DFT results

pristine (101) facet of anatase TiO2, Si atom (bonded to 4 F, and to O of the surface) of intact adsorbed SiF4, coverage 0.86 per nm² by r2SCAN on r2SCAN+rVV10 geometries (remark: at best metastable, as a reacted form is lower) -> ground-state partial charge on Si from Bader analysis 3.27 e, Bader atomic charge q(Si) in the core-hole final state, hole charge counted 3.54 e, core-hole-induced increase in the adsorbate's Bader electron count (overestimates CT) 0.31
uncovered (111) face of CoSi2 with a terminal silicon–cobalt–silicon trilayer, C atom (in C2H6N; bonded to 3 H and N; one of 2 alike) of reacted Ta(NMe2)5 (split into C8H24N4Ta (on Co and Si) and C2H6N (on Si)), coverage 0.91 per nm² by r2SCAN ΔSCF on r2SCAN+rVV10 geometries (remark: not checked against measurements; other products may be lower) -> C 1s XPS chemical shift vs. C bonded to 3 H and N in gas-phase Ta[N(CH3)2]5 (adsorbate-free surface work function added) -0.15 eV
a 5-atom Sn cluster on Ru(0001), with a full layer of H in fcc hollows, unreacted with the surface by RPBE (remark: the same calculation in r2SCAN+rVV10 missed its lab check) -> E(heaped or upright) − E(flat-lying) 1.09 eV
ZnS (F-43m), phosphorus on the sulfur site at the undissociated screw dislocation, Burgers vector 1/2⟨110⟩, line along ⟨110⟩, core structure: shuffle set, in the middle of a six-membered ring, one defect per 15.2 Å of line by DFT-r2SCAN -> nearest-neighbor distance of P at the dislocation core, charge state -1 2.23 angstrom, Loewdin partial charge of the phosphorus atom at the dislocation core, for overall defect charge -1 -1.46 e, distance of the lowest-energy site from the dislocation core centre, charge state -1 4.6 angstrom, Voronoi excess volume, before segregation, of its most favourable core site at charge -1 0.6 %
Cl-terminated (-111) surface of monoclinic HfO2 with 9.2 Cl atoms per nm², top Hf atom (originally bonded to 4 O and 3 Cl) carrying 3 CH3COO (the surface has 3 Cl fewer), 1.31 nm² cell by r2SCAN+rVV10 (remark: includes the strain of a crowded layer) -> Bader charge on Hf 2.69 e, total Bader charge of the ligands -2.05 e, outward relaxation of the Hf atom 2.47 angstrom, minimum bond length of the Hf atom to the surface 2.05 angstrom, number of bonds still linking the Hf atom to the surface 3
bare Pd(111), surface Pd atom (bonded to 9 Pd, and to O of the adsorbate; level with the adsorbate-free surface's top heavy atom) beside intact adsorbed Mo(CO)6, coverage 0.95 per nm² by RPBE ΔSCF on r2SCAN+rVV10 geometries (remark: its lab check passed, but had no case like this; at best metastable, as a reacted form is lower) -> EB(Pd 3d5/2) (EF = 0, calibrated to one experimental line) 334.92 eV, palladium 3d5/2 core-electron binding energy shift (ΔCEBE) from the same level in the substrate -0.16 eV
amorphous Ga-Zn-O with Ga:Zn = 1:2, Zn atom (bonded to 4 O; 3.74 Å from the defect) at an O vacancy holding two H (charge +2; as one H on metal and a hydroxyl; the missing O was bonded to 1 Ga and 3 Zn; nearest metals Ga at 1.7 Å, Zn at 2.1 Å, Zn at 2.3 Å, Zn at 2.9 Å and Ga at 3.4 Å) by DFT-r2SCAN (remark: not checked against measurements; a learned potential made the glass; without the cell's charged background, about 0.2 eV higher per unit of positive charge; with the core hole its sign may differ) -> Zn 1s binding energy shift in the initial-state approximation, relative to the Zn mean in the pristine film 0.02 eV, Zn 1s binding energy shift in the initial-state approximation, relative to the same atom without the defect -0.02 eV
polar Pca2₁ ZrO2 with cation-site fractions of 3.12% Zn and 3.12% W, stress-free, one quasi-random Zr30ZnWO64 cell, uniform polarization reversal with oxygen crossing the cation planes, through Pbcm by r2SCAN+rVV10 (remark: this method missed its lab check; real films switch at far lower fields) -> intrinsic Ec from the steepest slope of the path (forward) 13.5 MV/cm, Ec,int from the path's maximum slope, backward direction 13.5 MV/cm
N_O point defect close to the interface of amorphous Al2O3 on amorphous InGa3Zn2O8, 1.8 Å into the amorphous Al2O3 from interface 1, at a site bonded to 2 Al + 1 Ga by DFT-r2SCAN (remark: one site in one model; the glass itself may hold the carrier; includes a wider rearrangement of the stack; the same calculation in HSE06 missed its lab check) -> thermodynamic transition level ε(+2/+1) relative to the valence band maximum of amorphous InGa3Zn2O8 0.88 eV
the transition state of the gas-phase ligand exchange NbCp(CO)4 + AlH3 → NbH(CO)4 + AlH2Cp, singlet path, step 1 of 2 by ωB97X-D3(BJ) -> distance between the Nb and C atoms whose bond is broken in the reaction 2.48 angstrom, Mayer bond order for the niobium–carbon bond that undergoes cleavage in the reaction 1.27, distance between the Al and H atoms whose bond is broken in the reaction 1.62 angstrom, Mayer bond order for the aluminum–hydrogen bond that undergoes cleavage in the reaction 0.69, Nb-H internuclear distance for the bond formed in going from reactants to products 2.26 angstrom, Mayer bond order for the niobium–hydrogen bond established in the course of the reaction 0.20
reaction Ru(acac)2(CO)2* → Ru(acac)2(CO)* + CO* on Al-terminated RuAl(100) precovered with 1.9 acac per nm², 1.61 nm² cell, acac: acetylacetonate by r2SCAN+rVV10//rev-vdW-DF2 (remark: the same calculation in rev-vdW-DF2 missed its lab check on clean surfaces' barriers; any barrier to entering the layer is left out) -> ETS − E(gas-phase reactant) -2.58 eV
SiH3N(CH3)2 adsorbate on the CoSi(100) slab with mixed Co–Si termination and a pre-existing adlayer of 4.3 PF3 units per nm², 1.17 nm² cell by rev-vdW-DF2 (remark: this method missed its lab check on clean surfaces; an adsorbed state may be short-lived) -> chemisorption or physisorption energy (negative if bound) -1.21 eV
W solute diffusion in the bcc Mo lattice by DFT-PBEsol (remark: the same calculation in r2SCAN missed its lab check) -> Em of the substitutional W–Mo vacancy pair 1.50 eV
a shorted capacitor of polar (Pca21) ZrO2 (001) between Ti-ended TiN(111) electrodes, 8 cation planes thick, rock-salt TiN strained to fit the film, abrupt single-domain model, polarization counted from cubic fluorite, with 1/2 O removed for each outermost cation at its top interface, polarized away from the top interface, planes counted from the interface that the polarization points away from by r2SCAN+rVV10 (remark: not checked against measurements) -> cation–anion polar displacement along the film normal in cation plane 2 0.25 angstrom, cation–anion polar displacement along the film normal in cation plane 3 0.27 angstrom, cation–anion polar displacement along the film normal in cation plane 4 0.27 angstrom, cation–anion polar displacement along the film normal in cation plane 5 0.27 angstrom, cation–anion polar displacement along the film normal in cation plane 6 0.27 angstrom, cation–anion polar displacement along the film normal in cation plane 7 0.27 angstrom
gas-phase dissociation Cu(acac)(C2Me2) → Cu(C2Me2) + acac, C2Me2: 2-butyne, acac: acetylacetonato by PBE0-D3(BJ)//ωB97X-D3(BJ) (remark: not checked against measurements) -> D_0 4.49 eV
beta-Si3N4 (0001) (clean surface), surface Si atom (bonded to 3 N, and to F of the adsorbate; 0.4 Å below the adsorbate-free surface's top heavy atom; one of 2 alike) beside intact adsorbed SiF4, coverage 0.67 per nm² by HSE06 ΔSCF on r2SCAN+rVV10 geometries (remark: its lab check passed, but had no case like this; the surface is metastable, as it has a lower form; partly dissociated, with a bond stretched by over 18%; at best metastable, as a reacted form is lower) -> EB(Si 2p3/2) (adsorbate-free surface E_vac = 0, calibrated to one experimental line) 107.80 eV, silicon 2p3/2 core-electron binding energy shift (ΔCEBE) from the same level in the substrate 0.99 eV
Ga2O3 (amorphous), O atom (bonded to 3 Ga at 1.85 to 1.95 Å), defect-free, quenched sample 5 by HSE06 on r2SCAN geometries (remark: such values missed their lab check; a learned potential made the glass) -> ¹⁷O QCC (C_Q) 5.01 MHz
Co (Fm-3m), tin as a solute on the (111) face, unreconstructed, with the B step (close-packed, with a triangular microfacet), on the vicinal (332) surface with terraces 11.3 Å wide, one Sn per 7.3 Å of step, with Sn as an adatom on the terrace, in an hcp hollow by DFT-PBEsol (remark: not checked against measurements; on a coarse k-mesh) -> energy relative to the most stable adatom site on the terrace 0.01 eV
polar orthorhombic (Pca21) HfO2 with Al on 3.12% of the cation sites and V on 3.12% of the cation sites, stress-free, one quasi-random Hf30AlVO64 cell, uniform polarization reversal with oxygen crossing the cation planes, through Pbcm by DFT-PBEsol (remark: the same calculation in r2SCAN+rVV10 missed its lab check; real films switch at far lower fields) -> intrinsic Ec from the steepest slope of the path (forward) 15.6 MV/cm, Ec,int from the path's maximum slope, backward direction 15.8 MV/cm
Ta2Si (I4/mcm), isolated [001] nanowire with a diameter of 0.98 nm, made, 24 atoms per repeat, as Ta16Si8, 300 K, current along the wire by DFT-r2SCAN (remark: not checked against measurements; partly reconstructed from the ideal cut; magnetic here, unlike the bulk, perhaps spuriously; functionals differ widely on its moments) -> ballistic conductance G with a rigid -0.2 eV shift of the Fermi level 3.25 G₀, ballistic conductance G with a rigid -0.1 eV shift of the Fermi level 2.38 G₀, ballistic conductance G with a rigid +0.1 eV shift of the Fermi level 2.58 G₀, ballistic conductance G with a rigid +0.2 eV shift of the Fermi level 2.71 G₀
α-quartz SiO2, (C_Si–Hf_Si) defect complex, charge +1, spin 1/2, about C1 symmetry, nucleus: Si with 4 O at 1.59 to 1.68 Å, 1.68 Å from the atom with the most spin by r2SCAN on HSE06 geometries (remark: the isotropic part lacks core polarization) -> ²⁹Si Fermi contact term 39.5 MHz, ²⁹Si dipolar hyperfine coupling T (A∥ = a_iso + 2T) -0.75 MHz
near-interfacial As-centered dangling bond (back-bond atoms: 2 Ga) in Al2O3-covered, As-terminated GaAs(001), 0.7 Å into the GaAs from interface 1, the upper As-terminated (001) face of GaAs against Al2O3, total charge 0, reaction: among the atoms of As• + NH3, a step that breaks As-As, Al-N and N-H and forms As-N, As-H and Al-N by HISS (remark: one path at one site in one model; a more direct path may be much lower; the dangling bond's spin starts on another atom; more than one step, with one saddle converged; not checked against measurements) -> energy of the transition state with respect to the neutral dangling bond plus free NH3 2.45 eV
the reaction CH2CO* → CH2C* + O* on Ir(100) by optB88-vdW//rev-vdW-DF2 (remark: not checked against measurements) -> reaction energy for separately adsorbed reactants and products 0.21 eV
the reaction Al(N(CH3)2)F* → AlF* + N(CH3)2* on Al-terminated Ni2Al3(10-11) by optB88-vdW//rev-vdW-DF2 (remark: the same calculation in rev-vdW-DF2 missed its lab check) -> reaction barrier measured from the adsorbed reactant 0.77 eV
amorphous-phase ZrF4, reaction Zr(C2H5)3* + F* → Zr vacancy + ZrF(C2H5)3(g) at a top Zr atom (originally bonded to 6 F), 1.39 nm² cell by rev-vdW-DF2//r2SCAN+rVV10 (remark: not checked against measurements; one site of one small amorphous model) -> etch product desorption energy 2.28 eV
the aqueous cleavage of the Si-O bond of Si(OH)3-OH by F⁻, 2 further explicit waters, etchant at 1 mol/L, associative path by r2SCAN-D4/SMD//B3LYP-D4 (remark: this method missed its lab check; the change with temperature is unreliable) -> per-bond log10 TST rate (rate in s⁻¹) for 1 M etchant at T = 80 °C 3.7
amorphous In-Ga-O with In:Ga = 1:5, O atom (bonded to 1 In and 2 Ga at 1.83 to 2.12 Å), defect-free, quenched sample 4 by HSE06 on r2SCAN geometries (remark: such values missed their lab check; a learned potential made the glass) -> ¹⁷O QCC (C_Q) 5.44 MHz
the aqueous cleavage of the Si-C bond of Si(OSiH3)(OH)2-CH3 (a cluster model of a low-k organosilicate) by two HF, 3 further explicit waters, etchant at 1 mol/L, its parts already together, associative path by ωB97M-V/SMD//B3LYP-D4 (remark: this method missed its lab check; the change with temperature is unreliable) -> Gibbs free energy barrier at 80 °C (largest rise from the reactants or any preceding minimum) 183.1 kJ/mol, decadic logarithm of the Eyring–Polanyi rate per bond in s⁻¹ at 80 °C with the pre-formed etchant complex at 1 mol dm⁻³ -14.2
amorphous In-Ga-Zn oxide (In:Ga:Zn = 1:1:4), Zn atom (bonded to 4 O; 3.17 Å from the defect) at interstitial H (charge -1; as H on metal; nearest metals Zn at 1.9 Å, In at 1.9 Å, Zn at 2.2 Å, Zn at 2.5 Å and Zn at 3.2 Å) by LAK on r2SCAN geometries (remark: such values missed their lab check; a learned potential made the glass; usually not the lowest form at this charge; includes a lasting rearrangement of the glass; the sign means little, as η is near 1) -> ⁶⁷Zn quadrupolar coupling constant C_Q -15.2 MHz
bare In0.5Ga0.5As(110), C atom (bonded to O and 2 C; one of 2 alike) of intact adsorbed acetylacetone (enol), coverage 0.69 per nm² by PBEsol ΔSCF on r2SCAN+rVV10 geometries (remark: its lab check passed, but had no case like this; the alloy is an ordered stand-in; less sure, as electrons probably drifted into a level that the hole pulls down) -> EB(C 1s) (adsorbate-free surface E_vac = 0, calibrated to one experimental line) 291.61 eV
amorphous phase of GeS2, one Kr atom, at one cell's lowest site, centred 3.19 Å from the nearest atom of the undisturbed glass, closest contact Kr to Ge 3.41 Å, at rest by r2SCAN+rVV10 (remark: a learned potential made the glass) -> highest harmonic vibrational wavenumber of the guest in the rigid glass 70 cm^-1, 2nd highest harmonic frequency of the guest (host atoms fixed) 50 cm^-1, 3rd highest harmonic vibrational wavenumber of the guest in the rigid glass 40 cm^-1
amorphous In-Ga-O with In:Ga = 1:1, Ga atom (bonded to 5 O; 2.36 Å from the defect) at an O vacancy holding two H (charge +2; as one H on metal and a hydroxyl; the missing O was bonded to 3 Ga; nearest metals Ga at 1.9 Å, Ga at 2.0 Å, Ga at 2.4 Å, In at 3.3 Å and Ga at 3.3 Å) by LAK on r2SCAN geometries (remark: such values missed their lab check; a learned potential made the glass) -> ⁷¹Ga quadrupolar coupling constant C_Q 18.8 MHz